formula & space group & theory & B0 [GPa] & measured \\
\hline
In3GaBi4 & P-43m & PET-OMat-S (machine-learned potential) & 31 & - \\
Ba2TeO5 & C2/c & SevenNet-0 (machine-learned potential) & 78 & - \\
SrAl2Te4 & #97 & PET-OMat-S (machine-learned potential) & 23 & - \\
CsGaF4 & #119 & PBEsol & 17 & - \\
full-Heusler TaFe2Al & #225 & PBE & 222 & - \\
In3GaAl2Sb6 & P3m1 & PET-OMAD-S (machine-learned potential) & 45 & - \\
Ag2InSbO5 & #99 & CHGNet 0.3.0 (machine-learned potential) & 86 & - \\
4H-Ge & - & PBE & 60 & Ge (diamond, Fd-3m): bulk modulus = 75 GPa (300 K) \\
2H-WSe2 & P63/mmc & rev-vdW-DF2 & 51 & bulk modulus = 72 GPa \\
CaF2-type PtGa2 & - & PBE & 110 & - \\
SiSn & P3m1 & GFN1-xTB (tight binding) & 51 & - \\
TiSiO4 & #216 & PBEsol & 117 & - \\
Sb2SSeTe & R3m & PET-MAD-S 1.6+D3(BJ) (machine-learned potential) & 29 & - \\
ZrWN2 & #156 & SevenNet-0 (machine-learned potential) & 319 & - \\
InAlPSb & #156 & MACE-MPA-0 (machine-learned potential) & 58 & - \\
GeSn5N8 & #82 & PBE & 89 & - \\